DFT results

Compound	Space group	System	Method	Remark	Surface energy per unit area [J/m²]
Fe4Al3	I4/mmm	(001) surface, 9.8 Å film	MACE-MPA-0 (machine-learned potential)	-	1.28
CaLa₂Zn	Immm, orthorhombic	(001) facet, slab thickness = 12.3 Å	PBEsol	-	1.10
Sc4GeS3	I4/mmm	(100) surface, 5.2 Å film	r2SCAN	-	0.70
CrAu₈Ag₂	P1̄, triclinic	(001) facet, slab thickness = 15.1 Å	r2SCAN	not the ground state; doubtful: it includes the strain energy of another functional's geometry	1.08
Sr₂PdAl	R3m, rhombohedral	(112̄0) facet, slab thickness = 4.4 Å	PBEsol	-	0.65
RaF2	Fm-3m	(111) surface, 11.0 Å film	PBEsol	-	0.28
Y6C2PS3	C2/m	(010) surface, 11.3 Å film	r2SCAN	-	1.91
trirutile WV₂O₆	-	(001) facet, slab thickness = 17.2 Å	PBEsol	doubtful: the cells may differ in a second way, such as a distortion that only some of them made, so their differences needn't come from the stated change	1.18
Ba₂Zn	I4/mcm, tetragonal	(101) facet, slab thickness = 13.7 Å	PBEsol+D3(BJ)	doubtful: it includes the strain energy of another functional's geometry	0.58
Sr₆Zn₅Al	Cmmm, orthorhombic	(010) facet, slab thickness = 16.2 Å	r²SCAN+D3(BJ)-ATM	-	0.66
Zr4NO	I41md	(110) surface, 8.0 Å film	vdW-DF3-opt2	doubtful: it includes the strain energy of another functional's geometry	2.49
SrSiV₂O₈	P3̄, trigonal	(101̄0) facet, slab thickness = 13.8 Å	HISS	doubtful: it includes the strain energy of another functional's geometry	0.84
RuPt₅Pd₄	P4/mmm, tetragonal	(110) facet, slab thickness = 7.7 Å	HSE06	doubtful: it includes the strain energy of another functional's geometry	1.92
NaGaAs	C2/m, monoclinic	(001) facet, slab thickness = 21.3 Å	PET-OMAD-S (machine-learned potential)	-	0.20
Mg4ScRh5	P4/mmm	(110) surface, 4.4 Å film	PBEsol	-	1.65
SrCd₂Ge₂	I4/mmm, tetragonal	(100) facet, slab thickness = 6.7 Å	PBEsol	-	0.79